Calculated properties

Calculations on the extrinsic stacking fault on (1 1 1) with displacement vector 1/6[1 1 -2] on each of two planes in fcc Cu with RPBE (remark: not checked against measurements) yield a stacking fault energy of 0.042 J/m².